First-principles data

non-crystalline Hf2Si2O5N2, reaction Si-O + H2O → Si-OH + H-O of one molecule with one Si-O bond, lowest among the bonds of this kind examined / rev-vdW-DF2 on r2SCAN+rVV10 geometries (remark: the same calculation in r2SCAN+rVV10 missed its lab check on reaction energies; a learned potential made the glass; the search is unsure in glasses with a metal; includes a lasting rearrangement of the glass) / reaction energy (from the free gas and the empty glass, negative if favourable) -0.75 eV